We ran r²SCAN on Ni2Pt (Fmm2) and found that its Fermi-level DOS including spin-orbit effects is 1.11 per eV per atom and its atomization energy per atom with SOC is 4.83 eV/atom.

We ran r²SCAN on Fe$_{3}$Ni$_{12}$Pt (No. 123) and found that its Fermi-level DOS including spin-orbit effects is 0.76 per eV per atom and its atomization energy per atom with SOC is 4.72 eV/atom.

We ran r²SCAN on SrPtAl$_{6}$ (No. 123) and found that its Fermi-level DOS including spin-orbit effects is 0.27 per eV per atom.

We ran r²SCAN on Hf$_{3}$Co$_{2}$NiGa$_{3}$ (No. 189) and found that its Fermi-level DOS including spin-orbit effects is 0.49 per eV per atom.

When ordered SrPd$_{2}$Sn$_{0.5}$Si$_{1.5}$ (No. 115) is calculated with r²SCAN, the Fermi-level DOS including spin-orbit effects is 0.44 per eV per atom.

We ran r2SCAN+rVV10 on La$_{2}$AuSe (No. 63) and found that its Fermi-level DOS including spin-orbit effects is 0.57 per eV per atom.

We ran r2SCAN+rVV10 on La2Ir2Te (P63/mmc) and found that its Fermi-level DOS including spin-orbit effects is 0.28 per eV per atom.

When ScPt$_{9}$In$_{2}$ (No. 123) is calculated with r²SCAN, the Fermi-level DOS including spin-orbit effects is 0.68 per eV per atom.

We ran r2SCAN+rVV10 on Cs$_{2}$KSnSb$_{2}$ (No. 72) and found that its Fermi-level DOS including spin-orbit effects is 0.34 per eV per atom.

We ran r²SCAN on NiPt5 (Cmmm) and found that its Fermi-level DOS including spin-orbit effects is 0.78 per eV per atom and its atomization energy per atom with SOC is 5.06 eV/atom.

We ran r2SCAN+rVV10 on MgSn$_{4}$As$_{5}$ (No. 156) and found that its Fermi-level DOS including spin-orbit effects is 0.11 per eV per atom.

When Ta2PtAl3 (P63/mmc) is calculated with r²SCAN, the Fermi-level DOS including spin-orbit effects is 0.29 per eV per atom and the atomization energy per atom with SOC is 5.85 eV/atom.

When Mg$_{3}$Au$_{2}$Al (No. 71) is calculated with r²SCAN, the Fermi-level DOS including spin-orbit effects is 0.30 per eV per atom.

When Ta$_{2}$PdSe$_{4}$S$_{2}$ (No. 12) is calculated with r2SCAN+rVV10, the Fermi-level DOS including spin-orbit effects is 0.14 per eV per atom.

We ran r²SCAN on LaPtZn4 (Pmma) and found that its Fermi-level DOS including spin-orbit effects is 0.54 per eV per atom and its atomization energy per atom with SOC is 2.98 eV/atom.

When MgZr$_{4}$Te$_{8}$ (No. 12) is calculated with r2SCAN+rVV10, the Fermi-level DOS including spin-orbit effects is 0.41 per eV per atom.